First-principles data

r2SCAN predicts that Cd at the Ti position in AlTiN2 [I41/amd] (ordered alloy) has a partial charge on cadmium from Bader analysis of 1.11 e, a Cd site moment, m(Cd) of 0 Bohr magnetons, a defect relaxation volume of 7.7 Å3 and a closest Cd-N contact of 2.20 Å.
r2SCAN gives a tellurium divacancy in zinc-blende CdTe [F-43m] (charge state 0) a Bader atomic charge at a single Cd site (distance to defect centre: 1.4 Å) of 0.27 e, a Te Bader charge (mean of 2 atoms, 3.2 Å from defect centre) of -0.62 e, a Cd Bader charge (mean of 2 atoms, 3.8 Å from defect centre) of 0.38 e, a Bader atomic charge at a single Cd site (distance to defect centre: 3.9 Å) of 0.42 e, a Cd Bader charge (mean of 2 atoms, 4.4 Å from defect centre) of 0.56 e and a Cd Bader charge (mean of 2 atoms, 5.1 Å from defect centre) of 0.59 e.